a mean-field microkinetic model on rev-vdW-DF2 (worse than guessing on published processes) run on thermal (plasma-free) ALD of Mo on Mo(110), Mo(CH2CHCH2)4 + H2 chemistry, doses: 10 Pa for 2 s then 100 Pa for 10 s, with 5 s purges (remark: this model missed its lab check; the precursor already loosens a ligand as it lands; the model has no sink for the precursor's carbon, so any that stays limits growth; no growth of Mo, with solid C favoured; that may be false, as this functional puts deposition too far uphill) finished: net Mo growth per cycle (400 °C) = 0.012 atoms/nm²
a mean-field microkinetic model on optB88-vdW//rev-vdW-DF2 (worse than guessing on published processes) run on MoO2Cl2/Si2H6 thermal ALD of MoSi2 (MoO2Cl2 dosed first) on Si-terminated t-MoSi2(112) (t = tetragonal), doses: 10 Pa for 2 s then 100 Pa for 10 s, with 5 s purges (remark: this model missed its lab check; some by-products' volatility is assumed; saturation is unsure, as dense layers rebuild the surface; no growth of MoSi2, with solid SiO2 favoured; that may be false, as this functional puts deposition too far uphill) finished: net Mo growth per cycle (300 °C) = 0.00 atoms/nm², net Si growth per cycle (300 °C) = 0.00 atoms/nm², net Mo growth per cycle (400 °C) = 0.00 atoms/nm², net Si growth per cycle (400 °C) = 0.00 atoms/nm²
a mean-field microkinetic model on RPBE//rev-vdW-DF2 (worse than guessing on published processes) run on thermal-mode ALD of Mo3Si, step 1 Mo(CO)6, step 2 SiHCl3, step 3 H2, on the Si-terminated Mo3Si(110) growth surface, doses: 10 Pa for 2 s then 100 Pa for 10 s then 100 Pa for 10 s, with 5 s purges (remark: this model missed its lab check; growth from the precursor alone may be false; the model has no sink for the precursor's carbon, so any that stays limits growth; no growth of Mo3Si; that may be false, as this functional puts deposition too far uphill; not yet steady) finished: net Mo growth per cycle (100 °C) = 0.00 atoms/nm², net Si growth per cycle (100 °C) = 0.00 atoms/nm²